| Compound | Symmetry | Case | Theory | Remark | Result |
|---|---|---|---|---|---|
| HfSi (hafnium monosilicide) | Cmcm, no. 63 | (111) face | RPBE | on (111), nearest to Hf and Si | dissociative adsorption barrier of gas-phase NH3 (RPBE) 0.32 eV; RPBE activation energy for NH3* dissociation 1.05 eV; RPBE transition-state energy for NH3 dissociation 0.32 eV |
| (210)-oriented W3TaB4 surface | Pm, no. 6 | - | RPBE | on the TaWB2 side of (210), N next to Ta, H to B and Ta | dissociative adsorption barrier of gas-phase NH3 (RPBE) 0.16 eV; RPBE activation energy for NH3* dissociation 1.23 eV; RPBE transition-state energy for NH3 dissociation 0.16 eV; E_ads(dissociated NH3, adjacent fragments, RPBE) -0.73 eV |
| (001)-oriented GaSc5S4 surface | I4/m, no. 87 | - | RPBE | on (001), N next to Sc, H to Ga and Sc | dissociative adsorption barrier of gas-phase NH3 (RPBE) 0.46 eV; RPBE activation energy for NH3* dissociation 1.06 eV; RPBE transition-state energy for NH3 dissociation 0.46 eV; E_ads(dissociated NH3, adjacent fragments, RPBE) -0.27 eV |